compound, space group, case, method, result
tetragonal AuV, P4/nmm, external pressure of 16 GPa, LDA, average DOS within approximately ±0.2 eV of the Fermi level 1.377 states/eV per atom; Fermi velocity averaged over the Fermi surface 2.040 10⁵ m/s; highest spin magnetic moment among all atomic sites 0.000 Bohr magnetons
rhombohedral ScNa2O6Cl, R-3, -, rVV10, electron effective mass m* 1.23 m_e